Computed values

rev-vdW-DF2 predicts that a 2D sheet of PbBr$_2$ (plumbous bromide) (P6$_3$mc) (number of layers: 2) has an ionization potential of 7.11 eV.

optB88-vdW gives the (110) facet of chalcopyrite zinc tin antimonide (8.9 Å slab) an ionization potential of 4.56 eV.